DFT results

## amorphous Ga-Zn-O with Ga:Zn = 1:2, Zn atom (with a share of the trapped electrons; neighbours O at 1.96, 2.04 and 2.10 Å; nearest metal Ga at 2.44 Å; 3.69 Å from the defect) at interstitial H (charge -1; as a hydroxyl; nearest metals Ga at 2.4 Å, Zn at 2.5 Å, Zn at 2.5 Å, Zn at 2.7 Å and Zn at 2.7 Å)
HSE06 ΔSCF on r²SCAN geometries results
remark: not checked against measurements; a learned potential made the glass; metals trap two of the electrons, and in HSE06 such forms are almost never as stable as charge +1; includes a lasting rearrangement of the glass; without the cell's charged background, about 0.2 eV higher per unit of positive charge
Zn 2p binding energy relative to the average for zinc in the defect-free film: 0.19 eV